Simulation summary

Crystal & Symmetry & System & Theory & Remark & Result & experimental value \\
\hline
Ge2Sb2Se5 & Cm & - & DFT-LDA & - & cell parameter a 12.52 angstrom; cell length b 5.605 angstrom; c-axis lattice parameter 8.848 angstrom; theoretical density 5.883 g/cc; average nearest-neighbor distance ⟨dNN⟩ 2.666 angstrom; angle between the a and c axes of the conventional cell 134.5 ° & - \\
body-centered cubic Au (001) & - & 5.0 Å film & PW91 & - & WF 4.95 eV & Au (fcc, Fm-3m): work function 5.47 eV (single crystal, (001) face) \\
monoclinic GaSe & C2/m, monoclinic & atomically thin sheet, 1 layer & rev-vdW-DF2 & - & VBM depth below vacuum 5.52 eV & GaSe (phase not stated): ionisation energy 5.4 eV \\
W2MoTaN4 & P3m1 & (11-20) surface, 7.2 Å film & r2SCAN meta-GGA & - & calculated band-gap energy 0.00 eV & - \\
vacancy-ordered double perovskite SnCs2I6 & - & v(Cs) (q = 0), 36-atom cell & HSE03 & - & calculated widest band gap in the vicinity of the Fermi level 0.788 eV; calculated HOMO-LUMO gap 0.000 eV; total spin moment ms of the cell 1 μ_B; maximum site-projected spin moment 0.031 μ_B & - \\
fluorite-type SrF2 (311) & - & 5.3 Å film & DFT (PBEsol) & - & surface energy 1.09 J m-2 & SrF2 (fluorite, Fm-3m): surface energy 0.356 J/m² (controlled cleavage) \\
trigonal Al2CaSi2 & P-3m1, trigonal & Ga(Al), 8.33% Ga & PBE+D3 & - & density of states within about 0.4 eV of the Fermi energy 0.134 states/eV per atom & - \\
BaAg2S2 & P-3m1 & (10-11) surface, 13.5 Å film & DFT (PBE) & - & calculated band-gap energy 0.92 eV & - \\
tetragonal Ga2NiPt (110) & P4/mmm, tetragonal & 8.5 Å film & DFT (PBE) & doubtful: it includes the strain energy of another functional's geometry & surface energy 0.62 J m-2 & - \\
C54 TiSi2 & Fddd, orthorhombic & - & optB88-vdW & - & density of states within about 0.4 eV of the Fermi energy 0.370 states/eV per atom & - \\
rhombohedral GaIn4Te5 & R-3m, rhombohedral & - & DFT (PBE) & - & density of states within about 0.4 eV of the Fermi energy 0.451 states/eV per atom & - \\
orthorhombic Fe2BaS3 (110) & Cmcm, orthorhombic & 13.5 Å film & DFT (PBE) & doubtful & WF 3.41 eV & - \\